Simulation summary

According to HSE06, the (110) surface of Y3Te2Se (I4/mmm) (8.9 Å film) (remark: doubtful: it includes the strain energy of another functional's geometry) has a specific surface energy of 0.42 J/m².

At the r2SCAN level, a (010) slab of TlNa2As (P2_1/m) (9.1 Å film) shows a specific surface energy of 0.42 J/m².

At the PBEsol level, the (100) surface of InP (P42/mnm) (10.8 Å film) shows a specific surface energy of 0.45 J/m². In the lab, InP (F-43m) shows a surface energy of 0.86 J/m² ((110) face, fracture surface energy).

According to rMS-RPBEl, a (11-20) slab of W2NbZrN4 (P-6m2) (7.3 Å film) (remark: doubtful: it includes the strain energy of another functional's geometry) has a specific surface energy of 1.80 J/m².